| compound | space group | case | method | remark | result |
|---|---|---|---|---|---|
| LaPd4Sn2(101) | I4/mcm, tetragonal | 5.8-Å-thick slab | PET-OMat-S (machine-learned potential) | - | specific surface energy 0.91 J/m² |
| Pt2AgZn2(101) | P4/mbm, tetragonal | 10.5-Å-thick slab | HSEsol | - | vacuum work function 4.43 eV |
| TiW7 | P-4m2, tetragonal | Nb_Ti, substituted fraction x = 1/4 | r²SCAN+SOC | - | density of states within about 0.4 eV of the Fermi energy 0.571 states/eV per atom |
| HgGa4P4Se(11-20) | R3m, rhombohedral | 5.8-Å-thick slab | hybrid DFT (HSE06) | - | average distance from each atom to its closest neighbor 2.359 Å; geometric slab thickness excluding atomic radii 4.697 Å; smallest interatomic separation 2.318 Å |
| Mg2Cd2SeTe3 | C2 | neutral Mg-on-Cd antisite (next to 4 Te), 32-atom cell, from the pure elements | hybrid DFT (HSE06) | doubtful: it includes the strain energy of another functional's geometry | energy of formation -0.91 eV |
| AgAl | - | (100) film, about 9 Å thick ({110} on the underlying cubic axes), with In for the outermost Al | hybrid DFT (HSE06) | - | computed band gap Eg 0.00 eV |
| Mn4GaC2As | P-6m2 | (11-20) surface, 5.8 Å film | hybrid DFT (HSE06) | doubtful | vacuum work function 4.35 eV |
| Ru2CoNi | P-6m2, hexagonal | - | DFT (LDA) | - | computed band gap Eg 0.00 eV |
| Fe5Pt6Ni | Cmmm, orthorhombic | Fe_Pt^0 (next to 6 Fe, 2 Ni and 4 Pt), 36-site supercell, all Δμ = 0 relative to the elemental phases | DFT (r2SCAN) | - | energy of formation 0.65 eV |
| GeSi4 | I41/amd | - | MS-B86bl | doubtful: it includes the strain energy of another functional's geometry | ΔHf 0.01 eV per atom |
| CaMgTaN3 | P21/m, monoclinic | H_i^0, 24-site supercell, all Δμ = 0 relative to the elemental phases | DFT (PBEsol) | - | energy of formation 0.57 eV |
| MnCr2WO8 | Cmmm, orthorhombic | - | DFT (r2SCAN) | - | cell volume per atom 10.2 Å³/atom |
| MnFe2F8(101) | I-42m, tetragonal | 4.3-Å-thick slab | LDA+U | not the ground state | computed band gap Eg 1.75 eV |
| ZrMn2B2 | I4/mmm, tetragonal | - | DFT (r2SCAN) | - | density of states within about 0.4 eV of the Fermi energy 0.595 states/eV per atom; spin polarization around the Fermi energy 13.43 %; largest local magnetic moment (spin contribution) 2.029 μ_B |
| CsLiMgS2(100) | I-4m2, tetragonal | 4.2-Å-thick slab | PET-OMAD-S (machine-learned potential) | - | specific surface energy 0.44 J/m² |
| BaAl2Sn2 | I4/mmm, tetragonal | - | DFT (PBEsol) | - | lowest zone-center optical phonon frequency (negative if imaginary) 46.56 cm⁻¹ |
| SrRu2GeP | I4mm, tetragonal | - | BEEF-vdW | - | density of states within about 0.4 eV of the Fermi energy 0.481 states/eV per atom; Hill shear modulus 56.75 GPa; aggregate Young's modulus Y (VRH) 136.4 GPa; second-order elastic constant C11 190.2 GPa; second-order elastic constant C12 73.44 GPa; second-order elastic constant C13 42.46 GPa |
| TaSiP(100) | P4/nmm, tetragonal | 10.2-Å-thick slab | HISS | - | vacuum work function 4.65 eV |
| Ta5NbIn2 | I4/mmm, tetragonal | - | DFT (LDA) | doubtful: it includes the strain energy of another functional's geometry | E_mix (ref. Ta3In and Nb3In, both P4/mmm) 7.028 meV per atom |
| TaWMoP3 | P-6m2, hexagonal | Zr_Ta (site 1 of 2), substituted fraction x = 1/6 | r²SCAN+SOC | - | substitution energy E_sub -0.72 eV |
| TiNiAl5 | R3m, rhombohedral | Si_Al (site 5 of 5), substituted fraction x = 1/20 | PET-MAD-S 1.6 (machine-learned potential) | - | substitution energy E_sub 0.14 eV |
| K2N2O5 | P1 | neutral O vacancy (site 5 of 5), 54-atom cell | SCAN+rVV10 | - | computed largest energy gap near the Fermi level 1.726 eV; computed E_gap (HOMO-LUMO) 1.010 eV |
| SnGeSTe | Pm, monoclinic | 2D sheet, 2-layer stack | DFT (LDA) | doubtful | EA 4.91 eV |
| Na2SnF6 | P-31m | Hg substituting for Na, 1 in 6 | SevenNet-0 (machine-learned potential) | - | substitution energy E_sub 4.25 eV |